First-principles data

the gas-phase reaction SiCl3(OtBu) → SiCl3 + OtBu was studied in PBE0-D3(BJ) (remark: not checked against measurements), where its bond dissociation enthalpy at 298 K equals 466.1 kJ/mol and its reaction entropy at 298 K and 1 bar equals 187 J/(mol K).

Within ωB97M(2)//PBE0-D3(BJ), the gas-phase reaction Pt(MeCp)2 → Pt(MeCp) + MeCp (remark: not checked against measurements) is found to have a bond dissociation enthalpy at 298 K of 363.1 kJ/mol.

Within ωB97M(2)//PBE0-D3(BJ), the gas-phase reaction ZnMe(SH) → ZnMe + SH (remark: not checked against measurements) is found to have a bond dissociation enthalpy at 298 K of 365.7 kJ/mol.

the gas-phase reaction SiCl3(Me-amd) → SiCl2(Me-amd) + Cl (Me-amd: N,N'-dimethylacetamidinato) was studied in r²SCAN-D4//PBE0-D3(BJ), where its bond dissociation enthalpy at 298 K equals 435.5 kJ/mol.

Within r²SCAN-D4//PBE0-D3(BJ), the gas-phase reaction Hf(iBu)(OMe)3 → Hf(OMe)3 + iBu (remark: not checked against measurements) is found to have a bond dissociation enthalpy at 298 K of 279.4 kJ/mol.

the gas-phase reaction InCl2(OSiH3) → InCl2 + OSiH3 was studied in ωB97M(2)//PBE0-D3(BJ) (remark: not checked against measurements), where its bond dissociation enthalpy at 298 K equals 365.4 kJ/mol.

Within r²SCAN-D4//PBE0-D3(BJ), the gas-phase reaction ZrCl(NMe2)3 → ZrCl(NMe2)2 + NMe2 (remark: not checked against measurements) is found to have a bond dissociation enthalpy at 298 K of 352.9 kJ/mol.

Within ωB97M(2)//PBE0-D3(BJ), the gas-phase reaction ZrF(OH)3 → Zr(OH)3 + F (remark: not checked against measurements) is found to have a bond dissociation enthalpy at 298 K of 641.5 kJ/mol.

the gas-phase reaction SiMe3(NHtBu) → SiMe3 + NHtBu was studied in PBE0-D3(BJ) (remark: not checked against measurements), where its bond dissociation enthalpy at 298 K equals 403.5 kJ/mol and its reaction entropy at 298 K and 1 bar equals 191 J/(mol K).

Within ωB97M(2)//PBE0-D3(BJ), the gas-phase reaction Cu(MeCp) → Cu + MeCp (remark: not checked against measurements) is found to have a bond dissociation enthalpy at 298 K of 237.9 kJ/mol.

Within r²SCAN-D4//PBE0-D3(BJ), the gas-phase reaction AgCl(PEt3) → AgCl + PEt3 (remark: not checked against measurements) is found to have a bond dissociation enthalpy at 298 K of 208.6 kJ/mol.

the gas-phase reaction NbF4Br → NbF4 + Br was studied in r²SCAN-D4//PBE0-D3(BJ) (remark: not checked against measurements), where its bond dissociation enthalpy at 298 K equals 311.1 kJ/mol.

Within ωB97M-V//PBE0-D3(BJ), the gas-phase reaction La(iPr-amd)3 → La(iPr-amd)2 + iPr-amd (iPr-amd: N,N'-diisopropylacetamidinato) (remark: not checked against measurements; the functionals disagree widely) is found to have a bond dissociation enthalpy at 298 K of 490.9 kJ/mol, a Gibbs energy of reaction at 298 K and 1 bar of 422 kJ/mol, a Gibbs energy of reaction at 500 K and 1 bar of 373 kJ/mol and a Gibbs energy of reaction at 700 K and 1 bar of 323 kJ/mol.

Within PBE0-D3(BJ), the gas-phase reaction Pd(PF3)3 → Pd(PF3)2 + PF3 (remark: not checked against measurements) is found to have a bond dissociation enthalpy at 298 K of 101.3 kJ/mol and a reaction entropy at 298 K and 1 bar of 148 J/(mol K).

the gas-phase reaction Ag(hfac) → Ag + hfac (hfac: hexafluoroacetylacetonato) was studied in CCSD(T)//PBE0-D3(BJ) (remark: not checked against measurements), where its bond dissociation enthalpy at 298 K equals 282.4 kJ/mol.

the gas-phase reaction Ti(MeCp)(NMe2)3 → Ti(MeCp)(NMe2)2 + NMe2 was studied in PBE0-D3(BJ) (remark: not checked against measurements), where its bond dissociation enthalpy at 298 K equals 258.4 kJ/mol and its reaction entropy at 298 K and 1 bar equals 203 J/(mol K).

the gas-phase reaction ZnCl(NEt2) → ZnCl + NEt2 was studied in CCSD(T)//PBE0-D3(BJ) (remark: not checked against measurements), where its bond dissociation enthalpy at 298 K equals 314.7 kJ/mol.

the gas-phase reaction SnMe3(OAc) → SnMe3 + OAc was studied in ωB97M-V//PBE0-D3(BJ) (remark: not checked against measurements), where its bond dissociation enthalpy at 298 K equals 410.8 kJ/mol, its Gibbs energy of reaction at 298 K and 1 bar equals 357 kJ/mol, its Gibbs energy of reaction at 500 K and 1 bar equals 318 kJ/mol and its Gibbs energy of reaction at 700 K and 1 bar equals 280 kJ/mol.

the gas-phase reaction SiH2(NEt2)2 → SiH2(NEt2) + NEt2 was studied in PBE0-D3(BJ) (remark: not checked against measurements), where its bond dissociation enthalpy at 298 K equals 362.6 kJ/mol and its reaction entropy at 298 K and 1 bar equals 205 J/(mol K).

the gas-phase reaction TeH(nPr) → TeH + nPr was studied in CCSD(T)//PBE0-D3(BJ) (remark: spin-orbit coupling is treated only roughly), where its bond dissociation enthalpy at 298 K equals 218.2 kJ/mol.

the gas-phase reaction HfCl3(OMe) → HfCl3 + OMe was studied in ωB97M(2)//PBE0-D3(BJ) (remark: not checked against measurements), where its bond dissociation enthalpy at 298 K equals 515.4 kJ/mol.

the gas-phase reaction AuMe(thf) → AuMe + THF (thf: tetrahydrofuran) was studied in ωB97M-V//PBE0-D3(BJ) (remark: this method missed its lab check), where its bond dissociation enthalpy at 298 K equals 86.5 kJ/mol, its Gibbs energy of reaction at 298 K and 1 bar equals 43 kJ/mol, its Gibbs energy of reaction at 500 K and 1 bar equals 12 kJ/mol and its Gibbs energy of reaction at 700 K and 1 bar equals -19 kJ/mol.

Within CCSD(T)//PBE0-D3(BJ), the gas-phase reaction ReEt(CO)5 → Re(CO)5 + Et is found to have a bond dissociation enthalpy at 298 K of 226.2 kJ/mol.

the gas-phase reaction Ti(NMe2)4(NH2Me) → Ti(NMe2)4 + MeNH2 was studied in ωB97M(2)//PBE0-D3(BJ) (remark: not checked against measurements), where its bond dissociation enthalpy at 298 K equals 25.5 kJ/mol.

the gas-phase reaction ZrCl(NMe2)3 → Zr(NMe2)3 + Cl was studied in CCSD(T)//PBE0-D3(BJ) (remark: not checked against measurements), where its bond dissociation enthalpy at 298 K equals 521.7 kJ/mol.

Within r²SCAN-D4//PBE0-D3(BJ), the gas-phase reaction Zr(vinyl)4 → Zr(vinyl)3 + vinyl (remark: not checked against measurements) is found to have a bond dissociation enthalpy at 298 K of 288.7 kJ/mol.

the gas-phase reaction Co(CO)2(NO)(OH2) → Co(CO)(NO)(OH2) + CO was studied in PBE0-D3(BJ) (remark: this method missed its lab check; the functionals disagree widely), where its bond dissociation enthalpy at 298 K equals 120.8 kJ/mol and its reaction entropy at 298 K and 1 bar equals 153 J/(mol K).

the gas-phase reaction RuI3 → RuI2 + I was studied in ωB97M-V//PBE0-D3(BJ) (remark: not checked against measurements; spin-orbit coupling is treated only roughly), where its bond dissociation enthalpy at 298 K equals 132.9 kJ/mol, its Gibbs energy of reaction at 298 K and 1 bar equals 101 kJ/mol, its Gibbs energy of reaction at 500 K and 1 bar equals 78 kJ/mol and its Gibbs energy of reaction at 700 K and 1 bar equals 55 kJ/mol.

Within CCSD(T)//PBE0-D3(BJ), the gas-phase reaction CoCp(cod) → Co(cod) + Cp (cod: 1,5-cyclooctadiene) (remark: not checked against measurements; the program warned about an electronic state) is found to have a bond dissociation enthalpy at 298 K of 485.7 kJ/mol.

Within ωB97M(2)//PBE0-D3(BJ), the gas-phase reaction BCl2(NH2) → BCl(NH2) + Cl (remark: not checked against measurements) is found to have a bond dissociation enthalpy at 298 K of 506.9 kJ/mol.

Within ωB97M-V//PBE0-D3(BJ), the gas-phase reaction Ta(NtBu)Cl3 → Ta(NtBu)Cl2 + Cl is found to have a bond dissociation enthalpy at 298 K of 472.4 kJ/mol, a Gibbs energy of reaction at 298 K and 1 bar of 425 kJ/mol, a Gibbs energy of reaction at 500 K and 1 bar of 392 kJ/mol and a Gibbs energy of reaction at 700 K and 1 bar of 359 kJ/mol.

Within ωB97M-V//PBE0-D3(BJ), the gas-phase reaction ReF2 → ReF + F (remark: a ground state's spin is unsure) is found to have a bond dissociation enthalpy at 298 K of 525.2 kJ/mol, a Gibbs energy of reaction at 298 K and 1 bar of 487 kJ/mol, a Gibbs energy of reaction at 500 K and 1 bar of 461 kJ/mol and a Gibbs energy of reaction at 700 K and 1 bar of 434 kJ/mol.